DFT results

The point defect Sn_Al in tetragonal AlZn2CuTe4 (I-42m) (1 in 5) was studied in DFT-r2SCAN, where its net spin moment of the cell equals 1 μB and its largest spin moment on one atom equals 0.128 μB.
Within DFT-PBEsol, a neutral He interstitial in MnTiF6 (Fm-3m) (32-atom cell) is found to have a net spin moment of the cell of 20 μB and a largest spin moment on one atom of 4.303 μB.
The point defect Zr_i^0 in tetragonal Zr2N2O (I4/mmm) (25-atom cell) was studied in TASK (remark: doubtful: the moment doesn't fit the electron count, so bands are partly filled on this k-mesh), where its net spin moment of the cell equals 1.675 μB and its largest spin moment on one atom equals 0.697 μB.
The point defect P_Se in monoclinic Ga2SeTe2 (Cc) (1 in 6) was studied in PBEsol+D3, where its net spin moment of the cell equals 0.999 μB and its largest spin moment on one atom equals 0.267 μB.
Within DFT-HSE06, the point defect Mn_Nb (site 2 of 2) in NbS3-I (1 in 8) is found to have a net spin moment of the cell of 4 μB and a largest spin moment on one atom of 3.899 μB.
Within r²SCAN+D3(BJ)-ATM, the point defect S_Cl in orthorhombic PdRb2F2Cl2 (Cmmm) (1 in 8) is found to have a net spin moment of the cell of 1 μB and a largest spin moment on one atom of 0.459 μB.
Cl substituting for Se (site 1 of 3) in Ga8Se3S5 (P1) (1 in 6) was studied in DFT (LDA) (remark: doubtful: the moment doesn't fit the electron count, so bands are partly filled on this k-mesh), where its net spin moment of the cell equals 0.703 μB and its largest spin moment on one atom equals 0.182 μB.
The point defect In_W in monoclinic WSrO4 (C2/c) (1 in 4) was studied in DFT-PBEsol (remark: doubtful: it relaxed to a cell whose proportions differ from the given one's by over 8%), where its net spin moment of the cell equals 3 μB and its largest spin moment on one atom equals 0.598 μB.
Within DFT-PBEsol, the point defect S_Cl (site 2 of 3) in triclinic RbCl3 (P-1) (1 in 18) is found to have a net spin moment of the cell of 1 μB and a largest spin moment on one atom of 0.430 μB.
Within DFT-PBEsol, the point defect Au_Cd in orthorhombic ZrCdTlF7 (Cmcm) (1 in 4) is found to have a net spin moment of the cell of 1 μB and a largest spin moment on one atom of 0.596 μB.
Within DFT-r2SCAN, the point defect V_S^0 (site 3 of 4) in orthorhombic MnY2S4 (Cmc21) (28-atom cell) (remark: not the ground state) is found to have a net spin moment of the cell of 18.1 μB and a largest spin moment on one atom of 4.451 μB.
Within WC, Pb substituting for Bi in Bi2Se3O10 (C2/c) (1 in 4) is found to have a net spin moment of the cell of 0.999 μB and a largest spin moment on one atom of 0.184 μB.
Within DFT-PBEsol, the point defect V_Na^0 in hexagonal NaRb2P (P63/mmc) (32-atom cell) is found to have a net spin moment of the cell of 1 μB and a largest spin moment on one atom of 0.233 μB.
P substituting for S (site 2 of 2) in KHS (Pmc21) (1 in 8) was studied in DFT (LDA), where its net spin moment of the cell equals 1 μB.
The point defect v_Co^0 in cubic Co4VHf (F-43m) (24-atom cell) was studied in DFT-r2SCAN (remark: doubtful), where its net spin moment of the cell equals 28.8 μB and its largest spin moment on one atom equals 1.807 μB.
The point defect V_Sn^0 in trigonal Sn2ZrO6 (P-31m) (27-atom cell) was studied in DFT-r2SCAN, where its net spin moment of the cell equals 4 μB and its largest spin moment on one atom equals 0.483 μB.
The point defect Cl_O (2-fold site) in orthorhombic CuSiO3 (Pmma) (1 in 18) was studied in rVV10 (remark: not the ground state), where its net spin moment of the cell equals 5 μB and its largest spin moment on one atom equals 0.591 μB.
The point defect As_Se (site 3 of 3) in monoclinic ordered GeS0.5Se1.5 (Cm) (5.56% As) was studied in DFT (LDA), where its net spin moment of the cell equals 1 μB and its largest spin moment on one atom equals 0.274 μB.
The point defect Zr_V (site 2 of 2) in triclinic V4Ag2O11 (P-1) (1 in 8) was studied in DFT-HSE06, where its net spin moment of the cell equals 1 μB and its largest spin moment on one atom equals 0.509 μB.
The point defect P_Se in trigonal ordered WSe0.5Te1.5 (P-3m1) (1 in 8) was studied in r²SCAN+rVV10 (remark: doubtful: the moment doesn't fit the electron count, so bands are partly filled on this k-mesh), where its net spin moment of the cell equals 0.556 μB and its largest spin moment on one atom equals 0.112 μB.
Within HLE17, the point defect Fr_i^0 in cubic FrAt (Pm-3m) (32-atom cell) (remark: doubtful: the moment doesn't fit the electron count, so bands are partly filled on this k-mesh) is found to have a net spin moment of the cell of 0.760 μB and a largest spin moment on one atom of 0.059 μB.
Mn substituting for Si in Si2CN4 (Aea2) (25% Mn) was studied in DFT (LDA), where its net spin moment of the cell equals 3 μB and its largest spin moment on one atom equals 2.564 μB.
Within SOGGA, Sc substituting for La in La2NiO4 (Cmce) (25% Sc) (remark: doubtful: the moment doesn't fit the electron count, so bands are partly filled on this k-mesh) is found to have a net spin moment of the cell of 3.5 μB and a largest spin moment on one atom of 1.394 μB.
Within DFT (LDA), the point defect In_Sn in tetragonal ordered Sn0.5Ge0.5O (P4/nmm) (1 in 8) (remark: doubtful) is found to have a net spin moment of the cell of 0.006 μB and a largest spin moment on one atom of 0.001 μB.
The point defect Ca_Ba^0 (site 1 of 2) in hexagonal Ru2CaBa3O9 (P63/mmc) (30-atom cell) was studied in r²SCAN+D3(BJ)-ATM (remark: not the ground state; doubtful: a missing or small moment may come from starting with too little spin, or none), where its net spin moment of the cell equals 8 μB and its largest spin moment on one atom equals 1.110 μB.
The point defect Te_Br in hexagonal NaBrF2 (P63/mmc) (1 in 8) was studied in DFT-r2SCAN (remark: doubtful: the cell's symmetry or starting geometry may have kept it from a lower structure), where its net spin moment of the cell equals 1.001 μB.
Within DFT-r2SCAN, Sb substituting for Pt in PtTeCl2 (P21/m) (1 in 8) is found to have a net spin moment of the cell of 1 μB and a largest spin moment on one atom of 0.157 μB.
Fe substituting for Ga (site 2 of 2) in InGaBAs3 (P1) (1 in 4) was studied in DFT-r2SCAN (remark: doubtful: the moment doesn't fit the electron count, so bands are partly filled on this k-mesh), where its net spin moment of the cell equals 3.222 μB and its largest spin moment on one atom equals 2.948 μB.
The point defect Mo_Sb in rhombohedral SnSb2Te4 (R-3m) (1 in 8) was studied in DFT (LDA), where its net spin moment of the cell equals 2.999 μB and its largest spin moment on one atom equals 1.928 μB.
Within r²SCAN+D3(BJ), the point defect Ga_Hg in tetragonal ZnHgMg2Te4 (P-4m2) (1 in 4) (remark: doubtful) is found to have a net spin moment of the cell of 0.250 μB and a largest spin moment on one atom of 0.055 μB.
Within SCAN+rVV10, the point defect Cl_O (2-fold site) in trigonal Ru2NaRb3O8 (P-3m1) (1 in 24) is found to have a net spin moment of the cell of 13 μB and a largest spin moment on one atom of 1.753 μB.
Within PBEsol+SOC, the point defect Ag_Nb in monoclinic NbGdO4 (C2/c) (1 in 4) (remark: doubtful) is found to have a net spin moment of the cell of 27.82 μB, a largest spin moment on one atom of 6.732 μB and a largest orbital moment on one atom, in size of 0.015 μB.